First-principles data

| crystal | symmetry | theory | formation enthalpy [eV/atom] |
|---|---|---|---|
| cubic Al-Co compound Al5Co3 | Im-3m | MACE-MPA-0 (machine-learned potential) | -0.35 |